First-principles data

formula; theory; avg. Fermi velocity vF [10⁵ m/s]
L12 Ag3In; LDA; 12.54